Simulation summary

With DFT-LDA, we obtain for Sb substituting for In in PdIn (space group Pm-3m) (1 in 16) (remark: doubtful: it includes the strain energy of another functional's geometry) a substitution energy of 0.66 eV.
With r2SCAN meta-GGA, we obtain for DyNiSb₂ (space group P4/nmm) a calculated band gap of 0.00 eV.
Calculations on Cu4ICl3 (space group P-43m) with r2SCAN meta-GGA yield a formation energy of -0.48 eV/atom.
With PET-OMat-S (machine-learned potential), we obtain for a neutral Pt vacancy in Ti6PtSn (space group Pm-3) (32-atom cell, from the pure elements) a formation energy of 5.03 eV.
With GGA-PBEsol, we obtain for Cu₃InSe₄(100) (space group I-42m) (14.0 Å film) a density of states within about 0.2 eV of the Fermi level of 0.615 states/eV per atom.
With r²SCAN+rVV10, we obtain for Hf substituting for Al in B2 CoAl (space group Pm-3m) (6.25% Hf) a density of states within about 0.4 eV of the Fermi level of 0.507 states/eV per atom.
Calculations on Sc₃AsTe₃(010) (space group P2₁/m) (7.9 Å film) with DFT-LDA yield a calculated smallest direct gap of 0.554 eV.
With HSEsol, we obtain for AgCu₂Al(100) (space group Pmmn) (6.4 Å film) (remark: doubtful) a density of states within about 0.2 eV of the Fermi level of 0.348 states/eV per atom.
Calculations on HfTiRu6C (space group F-43m) with vdW-DF-cx yield a density of states within about 0.4 eV of the Fermi level of 1.028 states/eV per atom.
With r2SCAN meta-GGA, we obtain for Ba₆PdAg₅ (space group C2/m) a density of states within about 0.4 eV of the Fermi level of 0.770 states/eV per atom.
With PET-OMAD-S (machine-learned potential), we obtain for Pd₅S₂(001) (space group C2/c) (5.3 Å film) a surface energy of 0.81 J/m2.
With rMS-RPBEl, we obtain for Ir2Pt (space group I4/mmm) a density of states within about 0.4 eV of the Fermi level of 1.185 states/eV per atom.